First-principles data

We ran r2SCAN+rVV10 with dielectric-dependent hybrid r2SCAN band edges on cubic BeTe(110) on cubic CdS(110) and found that its valence band lineup (film measured from the substrate) is 1.39 eV.
We ran r2SCAN meta-GGA on Zn substituting for Ge at the interface between GaAs and the Ge(001) substrate (0.78×10¹⁴ per cm²) and found that its segregation energy from bulk Ge is -0.79 eV.
When a film of cubic Mo(100) on tetragonal PtS(101) is calculated with r2SCAN+rVV10 (remark: this method failed a lab check: work of separation), the work of separation W_sep is 3.30 J/m².
When an orthorhombic CuTe(001) contact to tetragonal ZrO2(001) is calculated with r2SCAN+rVV10 with HSE06 band edges (remark: this method failed a lab check: a barrier's change between two metals on one substrate), the electron barrier height is 1.71 eV and the hole barrier height is 3.98 eV.
When a film of cubic ZrRu(100) on cubic LiGa(100) is calculated with r2SCAN+rVV10, the work of separation W_sep is 3.30 J/m², the shortest nearest-neighbor distance across the interface is 2.48 Å and the contact potential difference (CPD) is 0.27 eV.
We ran r2SCAN with HSE06 band edges on NbAu2/AlGaN2(000-1) (remark: this method failed its lab check) and found that its electron barrier height is 2.12 eV and its hole barrier height is 2.06 eV.
We ran r2SCAN+rVV10 on P63/mmc Sr(0001) on P21/m HfSe3(001) (remark: this method failed a lab check: work of separation) and found that its work of separation W_sep is 2.05 J/m².
We ran r2SCAN+rVV10 on the Cr(110)–ZrO2(110) (polar orthorhombic hafnia structure) interface (remark: this method failed a lab check: a work of adhesion's change between two substrates) and found that its work of separation W_sep is 2.23 J/m², its work of adhesion W_ad (at most 2γ_metal) is 2.23 J/m² and its contact angle is 107 °.
When GaAs1−xPx (x = 0.0625)/AlxGa1−xAs (x = 0.5625), pseudomorphic on GaAs(001) is calculated with HSE06+SOC, the conduction band lineup (second layer measured from the first layer) is 0.296 eV, the valence band lineup (first layer measured from the second layer) is 0.306 eV, the theoretical E_g(first layer) is 1.354 eV and the theoretical E_g(second layer) is 1.956 eV.
We ran r2SCAN+rVV10 on a film of orthorhombic PtGe(101) on trigonal Ge2Sb2Te5(0001) (remark: this method failed a lab check: work of separation) and found that its work of separation W_sep is 0.92 J/m².
We ran r2SCAN meta-GGA on AuIn2/In2AsP(110) and found that its interfacial energy is 0.66 J/m².
When GaP0.125Sb0.875/In0.4375Al0.5625Sb on In0.1875Al0.8125Sb(001) is calculated with HSE06+SOC, the conduction band lineup (second layer measured from the first layer) is 0.675 eV, the valence band lineup (first layer measured from the second layer) is 0.284 eV, the theoretical E_g(first layer) is 0.202 eV and the theoretical E_g(second layer) is 1.161 eV.
When a film of tetragonal Ta2Si(112) on hexagonal Zr(0001) is calculated with r2SCAN+rVV10, the work of separation W_sep is 4.14 J/m², the shortest nearest-neighbor distance across the interface is 2.70 Å and the contact potential difference (CPD) is -0.32 eV.
We ran r2SCAN+rVV10 with HSE06 band edges on Fd-3m ScNi2(110) on I-42d CdSnAs2(110) (remark: this method failed a lab check: a barrier's change between two metals on one substrate) and found that its electron barrier height is -0.25 eV and its hole barrier height is 0.44 eV.
When a film of monoclinic MoO2(010) on rhombohedral TeO3(0001) is calculated with r2SCAN+rVV10, the shortest nearest-neighbor distance across the interface is 1.71 Å and the dipole potential step across the interface is -1.69 eV.
When a crystalline NbWC2/a-ZrO2 stack is calculated with r2SCAN with HSE06 band edges (remark: a learned potential made the glass; doubtful), the hole barrier height is 3.771 eV.
When a film of orthorhombic CaTi2O4(001) on rhombohedral RbErO2(0001) is calculated with r2SCAN+rVV10 (remark: this method failed a lab check: work of separation), the work of separation W_sep is 0.26 J/m².
We ran HSE06 hybrid DFT on tetragonal ZnSnAs2(100) on cubic CdSe(100), fit 3 (remark: not checked against measurements) and found that its valence band lineup (film measured from the substrate) is 0.62 eV and its conduction band lineup (film measured from the substrate) is -0.11 eV.
We ran r2SCAN with HSE06 band edges on a crystalline NbTiC2/a-ZrO2 stack, with 2 O/nm² at the interface (remark: a learned potential made the glass; doubtful) and found that its hole barrier height is 2.589 eV.
We ran r2SCAN meta-GGA on IrSn2 on diamond(110) and found that its interfacial energy is 4.20 J/m².
We ran r2SCAN meta-GGA on V3B2/Ga2AsP(001) and found that its interfacial energy is 1.05 J/m².
When a film of cubic CaF2(110) on cubic Nb(110) is calculated with r2SCAN+rVV10 (remark: this method missed its lab check), the film electronic permittivity (out-of-plane) is 2.21.
We ran r2SCAN+rVV10 on a film of orthorhombic VB(010) on tetragonal SnO(001) and found that its shortest nearest-neighbor distance across the interface is 2.53 Å and its dipole potential step across the interface is -0.34 eV.
We ran r2SCAN+rVV10 on a film of hexagonal NbGe2(10-10) on orthorhombic CaH2(100) (remark: this method failed a lab check: work of separation) and found that its work of separation W_sep is 1.52 J/m².
We ran r2SCAN+rVV10 on a film of tetragonal BaSrTi2O6(110) [perovskite (100)] on tetragonal ZnSnP2(100) and found that its work of separation W_sep is 0.37 J/m², its shortest nearest-neighbor distance across the interface is 1.67 Å and its dipole potential step across the interface is -3.59 eV.
When Ba0.5Ca0.5Sn0.5Ge0.5O3/SrSn0.25Ti0.75O3 on NdGaO3(001) is calculated with a dielectric-dependent hybrid+SOC, the valence band lineup (first layer measured from the second layer) is -0.311 eV, the theoretical E_g(first layer) is 3.724 eV and the theoretical E_g(second layer) is 3.898 eV.
We ran r2SCAN with hybrid band edges on a-Al0.6Sc0.4O1.5/InGaAs2 (remark: a learned potential made the glass; this method failed its lab check) and found that its conduction band lineup (insulator measured from the semiconductor) is 2.915 eV and its valence band lineup (semiconductor measured from the insulator) is 3.08 eV.
We ran r2SCAN+rVV10 on F-43m DyNiSb(100) on P3121 Te(10-10) and found that its work of separation W_sep is 1.29 J/m², its shortest nearest-neighbor distance across the interface is 2.40 Å and its dipole potential step across the interface is -0.76 eV.
When single-layer WS2 on a ZrSiS electrode is calculated with r2SCAN+rVV10, the work of separation without relaxation is 0.293 J/m², the interfacial spacing is 3.324 Å, the WF of the contact is 4.840 eV and the vacuum level (VL) shift due to the added sheet is 0.060 eV.
When a film of cubic C(111) on cubic Ni(111) is calculated with r2SCAN+rVV10 (remark: this method missed its lab check), the static dielectric constant κ of the film's parent bulk crystal perpendicular to the interface is 5.79 and the bulk electronic dielectric constant of the film material normal to the interface is 5.79.
We ran r2SCAN meta-GGA on amorphous SiO2/largely crystalline HfO2 with an oxide layer of Sc (dose 10.9×10¹⁴ cations/cm²) (remark: a learned potential made the glass; this method failed its lab check) and found that its shift in threshold voltage is -0.152 V, its thickness added by the inserted layer is 3.130 Å and its formation energy E_f per cation (crystalline oxide reference) is 0.190 eV.
When AgTi on amorphous HfO2 is calculated with r2SCAN meta-GGA (remark: a learned potential made the glass), the workfunction of the detached gate metal is 3.630 eV and the ideal work of separation with unrelaxed surfaces is 2.192 J/m².